Calculated properties

Rb$_2$ZrWCl$_6$ in #164 / DFT (PBE) / heat of formation -1.34 eV/atom
Pb$_2$HfTiO$_6$ in #38 / PBE+U / calculated bandgap 2.36 eV
KTlI$_2$ in #123 / r2SCAN meta-GGA / calculated bandgap 2.96 eV
Cs$_2$NaScF$_6$ in #225 / AM05 (remark: doubtful) / electron effective mass m* 5.67 m0
IrRhAl$_6$ in #187 / DFT (PBEsol) / heat of formation -0.50 eV/atom
TaGe2 in P6222, +3% uniaxial strain along [0001] / DFT (PBEsol) / a-axis lattice constant 4.917 Å / lattice constant c 6.941 Å / ρ 11.18 g/cm³ / mean nearest-neighbour (NN) spacing 2.709 Å / shortest Ta–X distance (X in the first shell) 2.719 Å / maximum distance from Ta to its first-shell neighbors 2.857 Å; vs expt.: unstrained TaGe2 (CrSi2 type, P6222): a = 4.943 Å, density 11.392 g/cm³ (X-ray density)
Ni$_2$PCl in #115, (110)-plane biaxial strain: +1.6% / DFT (PBE) / out-of-plane strain normal to (110) -2.753 %
TaWSe$_2$Te$_2$ in #156 / optB88-vdW / electronic density of states near the Fermi level (within about 0.2 eV) 0.515 states/eV per atom
ZrSSe in #187, in the MoSSe lattice / rev-vdW-DF2 / electronic density of states near the Fermi level (within about 0.2 eV) 0.594 states/eV per atom
InCuGa$_2$O$_4$ in #187, (10$\bar{1}$0)-plane biaxial strain: -0.8% / DFT (PBE) / volume per atom 12.3 A^3/atom
TiW$_2$NbC$_4$ in #25, P = 15 GPa / DFT (PBEsol) / volume per atom 10.1 A^3/atom
HZO in #14 / LAK (remark: doubtful: it includes the strain energy of another functional's geometry) / heat of formation -3.86 eV/atom